Computed values

Task: estimate the ωB97M-V/SMD//B3LYP-D4 result for the aqueous oxidation of the Si-C bond of SiF3-CH3 (a cluster model of a low-k organosilicate) by H2O2 with F⁻ (3 additional explicit water molecules, 1 M preassociated etchant, stepwise oxidation) (remark: this method missed its lab check).
Answer: Gibbs energy of the reactant complex relative to the separated reactants (25 °C) 25.6 kJ/mol, Gibbs energy of the first transition state relative to the separated reactants (Si-O forms and H transfer, 25 °C) 35.3 kJ/mol, Gibbs energy of the intermediate relative to the separated reactants (adduct, 25 °C) 25.5 kJ/mol and Gibbs energy of the product complex relative to the separated reactants (25 °C) -351.6 kJ/mol

Task: estimate the LC-ωPBE-D3(BJ)/SMD//B3LYP-D4 result for the aqueous cleavage of the Si-O bond of SiH2(SiH3)-OH (a cluster model of silicon) by F⁻ (3 further explicit waters, etchant at 1 mol/L, associative path) (remark: this method missed its lab check).
Answer: Gibbs energy of the reactant complex relative to the separated reactants (25 °C) 22.1 kJ/mol, Gibbs energy of the intermediate relative to the separated reactants (adduct, 25 °C) 37.8 kJ/mol and Gibbs energy of the product complex relative to the separated reactants (25 °C) 39.0 kJ/mol

Q: What does ωB97M-V/C-PCM//B3LYP-D4 give for the Si–N bond-breaking reaction between OH⁻ and a cluster mimicking silicon nitride (SiF₃-NHSiH₃) under aqueous conditions (3 extra explicit H2O, [etchant] = 1 M, associative pathway) (remark: this method missed its lab check)?
A: The Gibbs energy of the reactant complex relative to the separated reactants (25 °C) is 3.9 kJ/mol, the Gibbs energy of the first transition state relative to the separated reactants (Si-O forms and H transfer, 25 °C) is 27.2 kJ/mol, the Gibbs energy of the first intermediate relative to the separated reactants (adduct, 25 °C) is -78.0 kJ/mol, the Gibbs energy of the second transition state relative to the separated reactants (H transfer, 25 °C) is -16.8 kJ/mol, the Gibbs energy of the second intermediate relative to the separated reactants (adduct, 25 °C) is -23.7 kJ/mol and the Gibbs energy of the third intermediate relative to the separated reactants (adduct, 25 °C) is -40.3 kJ/mol.

Task: estimate the r2SCAN-D4/SMD//B3LYP-D4 result for the aqueous cleavage of the Si-H bond of Si(GeH3)3-H (a cluster model of SiGe) by F⁻ (3 further explicit waters, etchant at 1 mol/L, associative path) (remark: this method missed its lab check).
Answer: Gibbs energy of the reactant complex relative to the separated reactants (25 °C) 30.1 kJ/mol, Gibbs energy of the first transition state relative to the separated reactants (Si-F forms, 25 °C) 71.8 kJ/mol, Gibbs energy of the intermediate relative to the separated reactants (adduct, 25 °C) 53.0 kJ/mol, Gibbs energy of the second transition state relative to the separated reactants (Si-H breaks and H transfer, 25 °C) 110.7 kJ/mol and Gibbs energy of the product complex relative to the separated reactants (25 °C) -6.4 kJ/mol

Q: What does DLPNO-CCSD(T)/CBS//B3LYP-D4 plus ωB97M-V/SMD solvation give for the reaction in which OH⁻ cleaves the B–O bond of the borosilicate glass model fragment B(OH)₂-OSi(OH)₃ in an aqueous medium (3 extra explicit H2O, [etchant] = 1 M, associative pathway) (remark: this method missed its lab check)?
A: The Gibbs energy of the reactant complex relative to the separated reactants (25 °C) is -24.6 kJ/mol, the Gibbs energy of the first transition state relative to the separated reactants (B-O forms and H transfer, 25 °C) is 20.7 kJ/mol, the Gibbs energy of the intermediate relative to the separated reactants (adduct, 25 °C) is -31.5 kJ/mol, the Gibbs energy of the second transition state relative to the separated reactants (B-O breaks, 25 °C) is 17.6 kJ/mol and the Gibbs energy of the product complex relative to the separated reactants (25 °C) is -29.4 kJ/mol.

Task: estimate the ωB97M-V/SMD//B3LYP-D4 result for the reaction of the silicon oxynitride model cluster Si(NHSiH₃)(OSiH₃)(OH)-NHSiH₃ with H₃PO₄ in water to break the Si–N bond (3 extra explicit H2O, [etchant] = 1 M, associative pathway) (remark: this method missed its lab check).
Answer: Gibbs energy of the reactant complex relative to the separated reactants (25 °C) 30.5 kJ/mol, Gibbs energy of the first transition state relative to the separated reactants (Si-O forms, 25 °C) 45.0 kJ/mol, Gibbs energy of the intermediate relative to the separated reactants (adduct, 25 °C) 5.6 kJ/mol, Gibbs energy of the second transition state relative to the separated reactants (Si-N breaks, 25 °C) 19.7 kJ/mol and Gibbs energy of the product complex relative to the separated reactants (25 °C) -27.2 kJ/mol

Task: estimate the PBE0-D3(BJ)/SMD//B3LYP-D4 result for aqueous-phase Si–H scission by OH⁻ in the Si(SiH₃)(OH)₂-H cluster model of Si (3 extra explicit H2O, [etchant] = 1 M, associative pathway) (remark: this method missed its lab check).
Answer: Gibbs energy of the reactant complex relative to the separated reactants (25 °C) -13.7 kJ/mol, Gibbs energy of the first transition state relative to the separated reactants (Si-O forms, 25 °C) 35.5 kJ/mol, Gibbs energy of the first intermediate relative to the separated reactants (adduct, 25 °C) 12.9 kJ/mol, Gibbs energy of the second transition state relative to the separated reactants (Si-H breaks, 25 °C) 27.3 kJ/mol, Gibbs energy of the second intermediate relative to the separated reactants (with the bond broken and a new group on the center, 25 °C) -0.7 kJ/mol and Gibbs energy of the third transition state relative to the separated reactants (H transfer, 25 °C) 3.6 kJ/mol

Task: estimate the LC-ωPBE-D3(BJ)/SMD//B3LYP-D4 result for the Si–N bond-breaking reaction between HF and SiF₂-NH in the Si3N4 model ring SiF₂NH(SiH₂NH)₂ under aqueous conditions (3 extra explicit H2O, [etchant] = 1 M, associative pathway) (remark: this method missed its lab check).
Answer: Gibbs energy of the reactant complex relative to the separated reactants (25 °C) 30.1 kJ/mol, Gibbs energy of the first transition state relative to the separated reactants (Si-F forms and H transfer, 25 °C) 52.8 kJ/mol, Gibbs energy of the first intermediate relative to the separated reactants (adduct, 25 °C) 13.8 kJ/mol, Gibbs energy of the second transition state relative to the separated reactants (2 H transfers, 25 °C) 32.5 kJ/mol, Gibbs energy of the second intermediate relative to the separated reactants (adduct, 25 °C) -12.2 kJ/mol and Gibbs energy of the third transition state relative to the separated reactants (Si-O forms, 25 °C) 10.7 kJ/mol

Q: What does ωB97M-V/SMD//B3LYP-D4 give for the aqueous cleavage of the Si-N bond of Si(NH2)2-NH in the ring Si(NH2)2NH(SiH2NH) (a cluster model of silicon nitride) by water (helped by H3PO4) (3 further explicit waters, etchant at 1 mol/L, associative path) (remark: this method missed its lab check)?
A: The Gibbs energy of the reactant complex relative to the separated reactants (25 °C) is 6.1 kJ/mol, the Gibbs energy of the first transition state relative to the separated reactants (Si-O forms, 25 °C) is 11.4 kJ/mol, the Gibbs energy of the first intermediate relative to the separated reactants (adduct, 25 °C) is -29.0 kJ/mol, the Gibbs energy of the second transition state relative to the separated reactants (2 H transfers, 25 °C) is -24.8 kJ/mol, the Gibbs energy of the second intermediate relative to the separated reactants (adduct, 25 °C) is -83.6 kJ/mol and the Gibbs energy of the third transition state relative to the separated reactants (2 H transfers, 25 °C) is -51.8 kJ/mol.

Q: What does ωB97M-V/SMD//B3LYP-D4 give for the aqueous cleavage of the Sn-O bond of Sn(OH)3-OSi(OH)3 (a cluster model of a silicate of Sn) by acid hydrolysis with H3O⁺ (hydrolysis reaction, 3 additional explicit waters, etchant concentration 1 mol/L) (remark: this method missed its lab check; includes the metal's uptake of water; the metal may hold too few waters; forms with a further bridge, which can be much lower, were left out)?
A: The Gibbs energy of the reactant complex relative to the separated reactants (25 °C) is -42.9 kJ/mol, the Gibbs energy of the transition state relative to the separated reactants (Sn-O breaks, 25 °C) is 2.2 kJ/mol and the Gibbs energy of the product complex relative to the separated reactants (25 °C) is -8.3 kJ/mol.

Q: What does LC-ωPBE-D3(BJ)/SMD//B3LYP-D4 give for the cleavage of the Zn–O bond in the Zn(OH)(H₂O)₂–OSn(OH)₃ cluster (a model of In, Ga, Zn or Sn oxide, e.g. IGZO or ITO) by aqueous HF₂⁻ (1 M etchant, 3 more waters treated explicitly, bond from the metal to the incoming group forms first) (remark: this method missed its lab check; includes the metal's uptake of water; the metal may hold too few waters; forms with a further bridge, which can be much lower, were left out)?
A: The Gibbs energy of the reactant complex relative to the separated reactants (25 °C) is -89.6 kJ/mol, the Gibbs energy of the first transition state relative to the separated reactants (Zn-F forms, 25 °C) is -79.9 kJ/mol, the Gibbs energy of the first intermediate relative to the separated reactants (with the bond whole and a new group other than water on the metal, 25 °C) is -115.5 kJ/mol, the Gibbs energy of the second transition state relative to the separated reactants (Zn-F forms, 25 °C) is -94.9 kJ/mol, the Gibbs energy of the second intermediate relative to the separated reactants (with the bond whole and a new group other than water on the metal, 25 °C) is -107.7 kJ/mol and the Gibbs energy of the third transition state relative to the separated reactants (Zn-O breaks, 25 °C) is -75.7 kJ/mol.

Task: estimate the ωB97M-V/C-PCM//B3LYP-D4 result for Ga–P oxidation by H₂O₂(aq) in GaP modeled as the GaCl₂(H₂O)-PH₂ cluster (with 3 extra water molecules treated explicitly, 1 mol L⁻¹ etchant, oxidation via a multistep mechanism) (remark: this method missed its lab check; includes the metal's uptake of water; the metal may hold too few waters).
Answer: Gibbs energy of the reactant complex relative to the separated reactants (25 °C) 5.6 kJ/mol, Gibbs energy of the first intermediate relative to the separated reactants (with the bond whole and no new group other than water on the metal after the oxidant has split, 25 °C) -329.5 kJ/mol, Gibbs energy of the second intermediate relative to the separated reactants (with the bond whole and no new group other than water on the metal after the oxidant has split, 25 °C) -317.2 kJ/mol, Gibbs energy of the third transition state relative to the separated reactants (Ga-O forms, 25 °C) -313.1 kJ/mol, Gibbs energy of the third intermediate relative to the separated reactants (with the bond whole and a new group other than water on the metal after the oxidant has split, 25 °C) -317.9 kJ/mol and Gibbs energy of the fourth transition state relative to the separated reactants (Ga-P breaks, 25 °C) -314.7 kJ/mol